When Sr2(VO)3(SeO3)5 [Pnma, #62] is calculated with r2SCAN+U (remark: in its own antiferromagnetic order), the net spin moment is 0.0 μ_B/atom.
When C15 LaRh2 [Fd-3m] is calculated with BLYP, the net spin moment is 0.0 μ_B/atom.
When AlB2-type VB2 [P6/mmm] is calculated with B3LYP, the net spin moment is 0.0 μ_B/atom.
When BaEr2CuO5 [Pnma, #62] is calculated with HSE (remark: in its own antiferromagnetic order; 4f moments left out), the net spin moment is 0.0 μ_B/atom.
We ran PBE0 on Ba2YCu4O8 [Cmmm] and found that its net spin moment is 0.0 μ_B/atom.
We ran revTPSS on YFe3 [R-3m, #166] and found that its net spin moment is 1.4 μ_B/atom. In experiments on it, the saturation moment per atom is 1.25 μB.
We ran MS2 on Ba4Ru3O10 [Cmce] and found that its net spin moment is 0.2 μ_B/atom.
We ran SCAN on C15 ZrMo2 [Fd-3m, #227] and found that its net spin moment is 0.0 μ_B/atom.
When rock-salt TiN [Fm-3m, #225] is calculated with GGA-PBEsol, the net spin moment is 0.0 μ_B/atom.
We ran DFT-LDA on GdMnO3 [Pnma] and found that its net spin moment is 0.7 μ_B/atom.
We ran r2SCANh on A15 V3Ga [Pm-3n] (remark: in its own antiferromagnetic order) and found that its net spin moment is 0.0 μ_B/atom.
When PbFeO(BO3) [Pnma] is calculated with PBE0 (remark: in its own antiferromagnetic order), the net spin moment is 0.0 μ_B/atom.
We ran r²SCAN on GdFe3(BO3)4 [R32] (remark: in its own antiferromagnetic order) and found that its net spin moment is 0.0 μ_B/atom.
We ran PBE+U on Ca2Fe2O5 [Pnma, #62] (remark: in its own antiferromagnetic order) and found that its net spin moment is 0.0 μ_B/atom.
When orthorhombic Ba2YCu3O7 is calculated with GGA-PBEsol, the net spin moment is 0.0 μ_B/atom.
When CoTa2O6 [P42/mnm] is calculated with r2SCAN0 (remark: in its own antiferromagnetic order), the net spin moment is 0.0 μ_B/atom.